Sb substituting for Si in atomic layer 1 of the interface between amorphous Ti0.62Si0.38 and Si (site 2, coordinated by 3 Ti and 4 Si, sample 2) | a tunnelling model on r²SCAN (VASP, relaxed) | log10(contact resistivity in ohm-cm²) -9.21
Be hopping along Si⁰-Si²⁺-O at a Si(001)/SiO2 interface, model A (entry 20: Si-Si 2.36 Å, Si-O-Si 139°) at +8.0% strain with charge +1 | PET-MAD (a learned potential) | energy difference for the hop (final minus initial) -1.28 eV | activation energy for migration 1.51 eV
boron diffusing along the Si²⁺–O–Si⁴⁺ bridge (across site 20, ∠Si–O–Si = 149°) in Si(001)/SiO2 interface model B | PET-MAD (a learned potential) | energy difference for the hop (final minus initial) 0.123 eV | activation energy for migration 0.896 eV
pathway for C(OH)(CH3) insertion into the H3C-GeH3 bond | OrbMol (a learned potential, on PBE0 structures) | ΔE‡_ins 68.46 kJ/mol | energy of reaction -225.85 kJ/mol | singlet–triplet splitting of the attacking species 135.38 kJ/mol